Calculated properties

At the r2SCAN level, Ti substituting for Ru at the RuAl(110)/Si-terminated 3C-SiC(111) coincidence interface (one solute atom per 1.64 nm², matched at 13:20 surface cells, rotated by 16.1°, SiC strained by 0.8% and -1.3%) (remark: not checked against measurements; an idealized interface, with no sites tried inside the SiC; the host has moments that may be an artifact; includes a transfer of charge that parted faces wouldn't have) shows an energy of segregation to the SiC free surface created by fracture, from a substitutional site in bulk RuAl (negative if exothermic) of 0.41 eV.